DFT results

With r²SCAN, we obtain for substitutional oxygen on the nitrogen site (next to 6 Hf) in monoclinic ordered Hf0.6Zr0.4N (space group C2/m) (on 1 of 15 sublattice sites) a mean density of states in a window of roughly ±0.4 eV centred on EF of 0.310 states/eV per atom.
Calculations on Ge substituting for Si (site 1 of 4) in TaSi4C5 (space group P3m1) (1 in 16) with r²SCAN (remark: doubtful: the average over energy may be far from the value at the Fermi level itself, and can even change the other way) yield a mean density of states in a window of roughly ±0.4 eV centred on EF of 0.166 states/eV per atom.
With GGA-PBE, we obtain for a neutral barium vacancy in tetragonal Ba2 Nb1 O6 Zr1 (space group P4/mmm) (periodic cell with 30 atoms) a mean density of states in a window of roughly ±0.4 eV centred on EF of 0.093 states/eV per atom.
With revPBE, we obtain for costibite CoSbS (space group Pmn21) a mean density of states in a window of roughly ±0.4 eV centred on EF of 0.235 states/eV per atom.
Calculations on tetragonal Pd1 Pt1 Si1 (space group I-4m2) with optB88-vdW yield a mean density of states in a window of roughly ±0.4 eV centred on EF of 0.416 states/eV per atom.
With LDA, we obtain for substitutional gold on the copper site in tetragonal Ba2 Cu1 Hg1 O4 (space group P4/mmm) (on 1 of 4 sublattice sites) a mean density of states in a window of roughly ±0.4 eV centred on EF of 0.125 states/eV per atom.
With revTPSS, we obtain for MgAlB4 (space group Immm) a mean density of states in a window of roughly ±0.4 eV centred on EF of 0.139 states/eV per atom.
With r²SCAN, we obtain for a neutral lithium vacancy in B2 LiHg (periodic cell with 32 atoms) a mean density of states in a window of roughly ±0.4 eV centred on EF of 0.305 states/eV per atom.
Calculations on substitutional manganese on the cadmium site in rhombohedral Cd1 Na1 O2 (space group R-3m) (Mn doping level: 14.3%) with PW91 yield a mean density of states in a window of roughly ±0.4 eV centred on EF of 0.526 states/eV per atom, an electron spin polarization in an energy window around EF of -68.40 %, a net magnetic moment of the simulation cell (spin only) of 1.996 μB and a max. atomic spin moment ms of 2.034 μB.
With r²SCAN, we obtain for cubic Pt1 Se2 (space group Pa-3) a mean density of states in a window of roughly ±0.4 eV centred on EF of 0.589 states/eV per atom.
Calculations on L12 PdPt3 with WC (remark: doubtful) yield a mean density of states in a window of roughly ±0.4 eV centred on EF of 1.511 states/eV per atom and a mixing energy relative to Pt and Pd in the Fm-3m structure of -23.21 meV/atom.
With LDA, we obtain for substitutional molybdenum on the tantalum site in hexagonal N3 Nb2 Ta1 (space group P-6m2) (on 1 of 4 sublattice sites) a mean density of states in a window of roughly ±0.4 eV centred on EF of 0.107 states/eV per atom.